First-principles data

- 3C-SiC (space group F-43m), Cu on Si's site, 3C polytype, charge +1, spin 1, about C3v symmetry, nucleus: Si with 4 C at 1.87 to 1.89 Å, 3.11 Å from the atom with the most spin, mean of 6 alike: HSE (remark: the isotropic part lacks core polarization) ²⁹Si a_iso 7.22 MHz, b(²⁹Si) (A∥ = a + 2b) -0.73 MHz
- Si-I, substitutional gold dopant complexed with a substitutional tellurium dopant (Au_Si–Te_Si), charge +1, spin 1, about C3v symmetry, nucleus: Si with 4 Si at 2.32 to 2.36 Å, 3.69 Å from the atom with the most spin, mean of 3 alike: DD-PBE0 on HSE06 geometries (remark: the ground state is unsure; the isotropic part lacks core polarization) ²⁹Si a_iso 2.52 MHz, b(²⁹Si) (A∥ = a + 2b) -0.55 MHz